C34H28CaN2O8P2 (#5); r2SCAN+rVV10; monolayer thickness excluding van der Waals radii 10.06 angstrom; d_interlayer (bulk) 11.01 angstrom; shortest interlayer contact 2.51 angstrom
AgBSe2 (#4); r2SCAN+rVV10; monolayer thickness excluding van der Waals radii 3.55 angstrom; d_interlayer (bulk) 5.51 angstrom; shortest interlayer contact 3.60 angstrom
WMoTe4 (Cm); r2SCAN+rVV10; monolayer thickness excluding van der Waals radii 4.12 angstrom; d_interlayer (bulk) 7.18 angstrom; shortest interlayer contact 4.05 angstrom
LiAlP2S6 (#15); r2SCAN+rVV10; monolayer thickness excluding van der Waals radii 2.98 angstrom; strain ε of the layer when freed from the bulk 0.0 %; d_interlayer (bulk) 5.87 angstrom; shortest interlayer contact 3.64 angstrom
YPSe3S (#2); r2SCAN+rVV10; monolayer thickness excluding van der Waals radii 5.19 angstrom; d_interlayer (bulk) 6.97 angstrom; shortest interlayer contact 3.61 angstrom
AcSbOSe2 (#129); r2SCAN+rVV10; monolayer thickness excluding van der Waals radii 11.41 angstrom; strain ε of the layer when freed from the bulk -0.2 %; d_interlayer (bulk) 14.54 angstrom; shortest interlayer contact 3.44 angstrom
Nb2SeBr3 (C2/m); r2SCAN+rVV10; monolayer thickness excluding van der Waals radii 3.87 angstrom; strain ε of the layer when freed from the bulk 0.0 %; d_interlayer (bulk) 6.80 angstrom; shortest interlayer contact 3.71 angstrom
TcSO6F (#14); r2SCAN+rVV10; monolayer thickness excluding van der Waals radii 5.94 angstrom; d_interlayer (bulk) 6.75 angstrom; shortest interlayer contact 2.75 angstrom